First-principles data

With LAK with a full core hole on r²SCAN geometries, we obtain for an O atom (neighbours Ga at 1.81 Å (which has 4 O), Zn at 1.88 Å (4 O), In at 2.15 Å (5 O); 3.6 Å from the defect) at an O vacancy (charge 0; the missing O was bonded to 2 In and 1 Ga; nearest metals In at 1.7 Å, Ga at 1.8 Å, In at 2.6 Å, Zn at 3.7 Å and Ga at 3.8 Å) in a-InGaZnO (In:Ga:Zn = 10:1:1) (broadening width 1 eV, energies corrected to reproduce the experimental peak in ZnO) (remark: such values missed their lab check; a learned potential made the glass) an O K-edge XANES onset energy at σ = 0.25 Mb of 532.00 eV, an absorption-weighted mean photon energy ⟨E⟩ at the O K edge from 528 to 548 eV of 538.64 eV, an energy position of peak 1 of 2 in the O K-edge X-ray absorption near-edge structure of 533.8 eV and an absorption peak position E_peak at the O K edge (peak 2 of 2) of 538.7 eV.
With r²SCAN with half a core hole, we obtain for an O atom (neighbours Zn at 1.88 Å (which has 4 O), Zn at 1.90 Å (4 O), Ga at 1.98 Å (5 O)) in amorphous ternary oxide containing gallium and zinc in a mole ratio of 1 to 5 (pristine structure from quench run 6, 1 eV line broadening, absolute energy scale set by the measured peak of ZnO) (remark: such values missed their lab check; a learned potential made the glass) an O K-edge XANES onset energy at σ = 0.25 Mb of 531.48 eV, an absorption-weighted mean photon energy ⟨E⟩ at the O K edge from 528 to 548 eV of 538.86 eV, an energy position of peak 1 of 4 in the O K-edge X-ray absorption near-edge structure of 533.8 eV, an absorption peak position E_peak at the O K edge (peak 2 of 4) of 539.0 eV, an O K-edge absorption peak energy (3rd of 4 peaks) of 544.4 eV and an oxygen K-edge absorption peak energy (4th of 4 peaks) of 547.1 eV.